Calculations on Pt incorporated on the Co sublattice ($\mathrm{Pt_{Co}}$) (site 1 of 2) in rhombohedral Co$_{2}$Ca$_{3}$O$_{6}$ (No. 167) (on 1 of 8 sublattice sites) with DFT-LDA (remark: doubtful: it includes the strain energy of another functional's geometry) yield a substitutional energy of 1.5 eV.

With SOGGA, we obtain for W incorporated on the Zr sublattice ($\mathrm{W_{Zr}}$) (site 3 of 5) in tetragonal Zn$_{3}$Zr$_{12}$Sc (No. 123) (on 1 of 24 sublattice sites) (remark: doubtful: it includes the strain energy of another functional's geometry) a substitutional energy of 1.0 eV.

With r²SCAN+SOC, we obtain for W incorporated on the Si sublattice ($\mathrm{W_{Si}}$) in B20 nickel monosilicide (on 1 of 16 sublattice sites) a substitutional energy of 0.8 eV.

With r²SCAN+SOC, we obtain for Al incorporated on the Zn sublattice ($\mathrm{Al_{Zn}}$) in tetragonal GaZnAg (No. 107) (on 1 of 9 sublattice sites) (remark: doubtful) a substitutional energy of 0.2 eV.

With r²SCAN+D3(BJ)-ATM, we obtain for F incorporated on the O sublattice ($\mathrm{F_{O}}$) (next to 1 Ti) in orthorhombic Ti$_{2}$ZrBa$_{3}$O$_{9}$ (No. 38) (on 1 of 18 sublattice sites) a substitutional energy of -0.3 eV.

With vdW-DF-C09, we obtain for Hf substituting for Nb in Mg2ScNbO6 (R3) (1 in 4) (remark: doubtful: it includes the strain energy of another functional's geometry) a substitutional energy of 0.4 eV.

Calculations on Pd incorporated on the Cu sublattice ($\mathrm{Pd_{Cu}}$) in cubic Cu$_{4}$IrNb (No. 216) (on 1 of 16 sublattice sites) with r²SCAN+rVV10 yield a substitutional energy of 0.3 eV.

Calculations on Lu incorporated on the Sc sublattice ($\mathrm{Lu_{Sc}}$) (5-fold site) in trigonal Sc$_{5}$Te$_{3}$ (No. 162) (on 1 of 30 sublattice sites) with r2SCAN meta-GGA yield a substitutional energy of 0.1 eV.